When Sn₄Ag₃MgSr₂ [P-4m2, No. 115] is calculated with DFT-r2SCAN, the mean Bader atomic volume of strontium is 21.0 Å3, the mean Bader atomic volume of magnesium is 7.6 Å3, the mean Bader atomic volume of silver is 26.0 Å3 and the mean Bader atomic volume of tin is 32.8 Å3.